Simulation summary

Formula & Space group & Theory & Result \\
\hline
tetragonal Pd1 Rh1 Y2 & #123 & DFT (r2SCAN) & formation energy -0.88 eV/atom \\
cubic Eu1 O6 Ra2 Sb1 & #225 & DFT (r2SCAN) & effective density of states for holes at T = 300 K 1.6e+20 cm⁻³; separation of the two highest valence bands in the VBM spin channel 0.00 eV; magnitude of the VBM offset between spin channels 0.50 eV \\
tetragonal Ge2 La1 Pt1 Rh1 & #129 & DFT (r2SCAN) & ρλ figure of merit along the worst transport axis 128 ×10⁻¹⁶ Ω m² \\
rhombohedral Po & #166 & r2SCAN+rVV10 & bare Drude plasma energy 10.91 eV; lowest unscreened intraband plasma energy over electric-field directions 10.85 eV; energy of the lowest plasmon mode 5.39 eV; plasmonic quality factor −ε$_{1}$/ε$_{2}$ at 633 nm 17; solar absorptance α$_{s}$ (opaque) 2 %; T$_{vis}$ of a 10 nm film 33 % \\
TlFe2PdCl8 & C2/m & r2SCAN+U+rVV10 & thallium 6s occupation number per atom 2.0; barycentre of the filled part of the Tl 6s band referenced to the valence band edge E$_{v}$ -4.27 eV; thallium 6p occupation number per atom 0.7; iron 3d occupation number per atom 5.9; barycentre of the filled part of the Fe 3d band referenced to the valence band edge E$_{v}$ -6.64 eV; palladium 4d occupation number per atom 9.0 \\
C2H8N8O6 & P-1 & r2SCAN+rVV10 & nitrogen 2p occupation number per atom 2.9; barycentre of the filled part of the N 2p band referenced to the valence band edge E$_{v}$ -6.06 eV \\
YMg3Cu & Cmmm & DFT (r2SCAN) & mean Bader basin volume V$_{Bader}$ of Y 21.2 Å^3; mean Bader basin volume V$_{Bader}$ of Mg 14.7 Å^3; mean Bader basin volume V$_{Bader}$ of Cu 42.0 Å^3 \\
orthorhombic Hg6 In1 Na1 & #65 & DFT (r2SCAN) & lightness in the CIE L*a*b* color space 83; a* value 0.00; b* -7; CIELAB chroma 7 \\